{"compound": "amorphous SiO2 with 4.1 Si-CH3 per nm²", "system": "Cl atom (bonded to Zr; Cl-Zr 2.41 Å; one of 2 alike) of intact adsorbed ZrCl4, coverage 0.69 per nm²", "method": "PBEsol ΔSCF on r2SCAN+rVV10 geometries", "remark": "its lab check passed, but had no case like this; one small patch, and a learned potential made the glass; at best metastable, as a reacted form is lower", "Cl 2p3/2 core-level binding energy (CLBE, from the surface's pre-adsorption vacuum level, aligned to one measured peak) [eV]": 203.20}